Calculated properties

Sn on Sb's site in kermesite (Sb2OS2) (P-1) (site 2i at 0.33 0.85 0.59) was studied in r2SCAN+rVV10 with HSE06 band edges (remark: further charges may be stable), where its E_ZPL (electron capture, initial charge 0) equals 1.22 eV, its Franck–Condon relaxation energy on electron trapping by the 0 charge state equals 0.59 eV, its average phonon energy ⟨ħω⟩ for electron trapping at a defect of charge 0 equals 28 meV, its Huang–Rhys factor (lower bound) for electron capture in the 0 charge state equals 21.5, its configuration-coordinate crossing-point barrier for electron capture by the 0 charge state equals 0.16 eV and its vertical emission energy for radiative electron capture by the 0 state equals 0.62 eV.
Within DFT-r2SCAN, Co2Ni2Pt (C2/m) is found to have an EFG tensor eigenvalue Vzz for Pt of 1.95 ×10²¹ V/m² and an asymmetry parameter η of the Pt EFG tensor of 0.88.